{"formula": "LaBa5O6", "sg": "C2/m, #12", "case": "neutral He at an interstitial site (He_i), 36-atom cell", "xc": "r2SCAN meta-GGA", "density of states within about 0.4 eV of the Fermi energy [states/eV per atom]": 0.192}
{"formula": "Al5Rh2", "sg": "P6_3/mmc, #194", "case": "substitutional Cd on the Al site (Cd_Al) (next to 6 Al and 6 Rh), 1 in 20", "xc": "DFT (PBEsol)", "density of states within about 0.4 eV of the Fermi energy [states/eV per atom]": 0.250}
{"formula": "Co3Nb", "sg": "P3m1, #156", "case": "neutral Co vacancy (V_Co) (site 3 of 5), 36-atom cell", "xc": "r2SCAN meta-GGA", "remark": "not the ground state", "density of states within about 0.4 eV of the Fermi energy [states/eV per atom]": 1.094, "spin polarisation of the electronic states near the Fermi level [%]": -29.88, "total spin moment m_s of the cell [μ_B]": 43.15, "maximum local spin moment [μ_B]": 1.839}
{"formula": "BaAu3Si", "sg": "C2/m", "case": "neutral Si-on-Au antisite (8-fold site), 30-atom cell", "xc": "r2SCAN meta-GGA", "density of states within about 0.4 eV of the Fermi energy [states/eV per atom]": 0.360}
{"formula": "WAl5", "sg": "P6322", "case": "Sn substituting for W, 1 in 8", "xc": "HSE06 hybrid DFT", "density of states within about 0.4 eV of the Fermi energy [states/eV per atom]": 0.256}
{"formula": "AuNi3O", "sg": "Pm-3m, #221", "case": "substitutional N on the O site (N_O), 1 in 7", "xc": "DFT (PBEsol)", "density of states within about 0.4 eV of the Fermi energy [states/eV per atom]": 1.280}
{"formula": "ordered Nb2CSi0.5Sn0.5", "sg": "P-6m2, #187", "case": "neutral antisite Si on the C sublattice (Si_C), 32-atom cell", "xc": "HSE06 hybrid DFT", "density of states within about 0.4 eV of the Fermi energy [states/eV per atom]": 0.366}
{"formula": "NbTi4Zr2N7", "sg": "R-3m, #166", "xc": "optB88-vdW", "density of states within about 0.4 eV of the Fermi energy [states/eV per atom]": 0.416}
{"formula": "TaZrS4", "sg": "P2/m", "case": "Sb substituting for S (next to 2 Ta and 1 Zr), 1 in 16", "xc": "rVV10", "remark": "doubtful: the average over energy may be far from the value at the Fermi level itself, and can even change the other way", "density of states within about 0.4 eV of the Fermi energy [states/eV per atom]": 0.368}
{"formula": "FeZr2Sc", "sg": "Pnma, #62", "case": "substitutional W on the Sc site (W_Sc), 25% W", "xc": "r²SCAN+rVV10", "density of states within about 0.4 eV of the Fermi energy [states/eV per atom]": 1.037}
{"formula": "LiRuO3", "sg": "C2/m", "case": "N substituting for O (site 2 of 2), 5.56% N", "xc": "DFT (PBEsol)", "density of states within about 0.4 eV of the Fermi energy [states/eV per atom]": 0.453}
{"formula": "Al2Pt4LaMg", "sg": "R-3m, #166", "xc": "DFT (PBEsol)", "density of states within about 0.4 eV of the Fermi energy [states/eV per atom]": 0.372}